Mg2Rh3 (C2/m) by r²SCAN => average Bader charge of Mg 1.54 e, average Bader charge of Rh -1.03 e